First-principles data

According to HSE06 on r2SCAN geometries, an O atom (bonded to 1 In and 2 Ga; 3.39 Å from the defect) at an O vacancy holding one H (charge +1; as H on metal; the missing O was bonded to 1 In, 1 Ga and 2 Zn; nearest metals Ga at 1.9 Å, Zn at 2.0 Å, In at 2.1 Å, Zn at 2.6 Å and Ga at 3.5 Å) in amorphous InGaZnO4 (cooled at 270 K/ps) (remark: such values missed their lab check; a learned potential made the glass) has a NQCC C_Q for ¹⁷O of 5.20 MHz.